Pt₉Ti₂Sc [P4/mmm], Bᵢ×, supercell size: 24 atoms, reference: pure elements by PET-MAD-S 1.6 (machine-learned potential) → defect formation energy 0.70 eV
In5Al [Cmmm], neutral Al vacancy, 36-atom cell, Al-rich by r2SCAN meta-GGA (remark: doubtful: the cells may differ in a second way, such as a distortion that only some of them made, so their differences needn't come from the stated change) → defect formation energy -0.54 eV
Pt2CuGa [I4/mmm], neutral Cu vacancy, 32-atom cell, from the pure elements by GGA-PBEsol → defect formation energy 0.66 eV
TlSbO₃ [R3̄], v_{O}×, supercell size: 30 atoms, reference: pure elements by r2SCAN meta-GGA → defect formation energy 3.83 eV
Al₅P₂AsSb₂ [Imm2], As_{P}×, supercell size: 70 atoms, reference: pure elements by MS-PBEl (remark: doubtful: it includes the strain energy of another functional's geometry) → defect formation energy 0.24 eV
NiCeSb₂ [P4/nmm], v_{Ce}×, supercell size: 32 atoms, reference: pure elements by GGA-PBEsol → defect formation energy 3.80 eV
Sc₅N₄ [R3̄m], v_{Sc}× (site 1 of 3), 36-atom host supercell, N-rich regime by DFT-LDA (remark: doubtful: it includes the strain energy of another functional's geometry) → defect formation energy 2.84 eV
Ti₂Hf₄CN₅ [P1], C_{N}× (site 3 of 5), supercell size: 24 atoms, reference: pure elements by SCAN+rVV10 (remark: doubtful: it includes the strain energy of another functional's geometry) → defect formation energy 1.50 eV
Y4Zn3Al [Pmmm], neutral Y vacancy (next to 2 Al and 6 Zn), 32-atom cell, from the pure elements by r2SCAN meta-GGA (remark: doubtful: the cell, or its vacuum, may be too small for this result) → defect formation energy 1.71 eV
AuPd₅As [P4/mmm], v_{Au}×, supercell size: 28 atoms, reference: pure elements by HSE06 hybrid DFT (remark: doubtful: it includes the strain energy of another functional's geometry) → defect formation energy 1.68 eV
Al₄Pd₃Y₂Mg [P4̄m2], v_{Pd}× (8-fold site), supercell size: 40 atoms, reference: pure elements by HSE06 hybrid DFT (remark: doubtful: it includes the strain energy of another functional's geometry) → defect formation energy 2.87 eV
Ga4AsSb3 [P-4m2], neutral As vacancy, 32-atom cell, from the pure elements by r2SCAN meta-GGA → defect formation energy 3.40 eV